Compound & Case & Theory & Remark & Result \\
\hline
amorphous In-Ga-Zn oxide (In:Ga:Zn = 10:1:1) & O atom (bonded to 3 In and 1 Ga; 3.84 Å from the defect) at interstitial H (charge -1; as a hydroxyl; nearest metals In at 2.7 Å, In at 2.8 Å, In at 2.8 Å, In at 3.0 Å and In at 3.0 Å) & HSE06 on r2SCAN geometries & such values missed their lab check; a learned potential made the glass; metals trap two of the electrons, and in HSE06 such forms are almost never as stable as charge +1; includes a lasting rearrangement of the glass & ¹⁷O C_Q 3.16 MHz \\
H3PO4-mediated aqueous cleavage of the Hf-O bond, doped/mixed HfO2 cluster model Hf(OH)3-OAl(OH)2(H2O) & 3 further explicit waters, etchant at 1 mol/L, a path on which the metal first binds the new group & ωB97M-V/SMD//B3LYP-D4 & this method missed its lab check; includes the metal's uptake of water; the metal may hold too few waters; forms with a further bridge, which can be much lower, were left out & G(reactant complex) − G(separated reactants) at 25 °C -91.2 kJ/mol; relative Gibbs energy of TS1 (Hf-O formation, 25 °C, separated reactants taken as zero) -67.7 kJ/mol; ΔG(separated reactants → intermediate) at 25 °C, with the bond still intact and a new ligand other than water on the metal -123.5 kJ/mol; relative free energy of TS2 at 25 °C (Hf-O cleavage, separated reactants taken as zero) -81.9 kJ/mol; Gibbs free energy change from the separated reactants to the product complex at 25 °C -119.2 kJ/mol \\
gaseous Ru(acac)2(cod)⁺ & cation of: bis(acetylacetonato)(1,5-cyclooctadiene)ruthenium & ωB97M-V//ωB97X-D3(BJ) & - & multiplicity of the most stable spin state 2 \\
Zn-substituted γ-InSe (R3m, 6.25% Zn on the In site, 1.1×10²¹ cm⁻³) & bulk layered crystal, periodic array of neutral dopants, site beside 3 Se and 1 In (in its layer's lower half, along z), at the undoped r2SCAN+rVV10 lattice, site symmetry 3m, no spin-orbit coupling & r2SCAN on r2SCAN+rVV10 geometries & not checked against measurements; another form is close in energy, and other methods may prefer it & distance of the Fermi level below the top of the valence band when as many holes are added to the undoped host's rigid bands 0.465 eV; D(E_F) for rigid bands of the pure host at matched hole density 4.1e+21 per eV per cm³ \\